First-principles data

We ran DD-PBE0 on HSE06 geometries on a Pd substitutional on Zn in OZn (charge -1, spin 1/2, about Cs symmetry, nucleus: Pd with 3 O at 2.10 to 2.31 Å, part of the defect and with the most spin) (remark: transition-metal guests' couplings missed their lab check; the orbital term is left out, and may be large) and found that its Fermi contact hyperfine coupling of ¹⁰⁵Pd is -31.0 MHz and its axial term (A∥ − a)/2 of the hyperfine interaction with the palladium-105 nucleus is 37.5 MHz.